First-principles data

LAK on r2SCAN geometries run on InGaZnO₄:F (R3m) at a doping concentration of 7.7×10²⁰ cm⁻³ (1.56% of O replaced), crystal with Ga and Zn in separate layers, periodic array of neutral dopants, site beside 1 Ga and 3 Zn, at the undoped r2SCAN lattice, site symmetry 3m, no spin-orbit coupling (remark: not checked against measurements; another form is close in energy, and other methods may prefer it) finished: Fermi-surface band velocity as a fraction of the undoped band's, corrected for folding by the dopant superlattice = 1, Bloch character of the unfolded band at the Fermi energy = 99 %, proportion of the band's wavefunction weight on F sites at E = EF = 0.4 %, percentage contribution of the replaced atom to the undoped band at the Fermi level = 0.7 %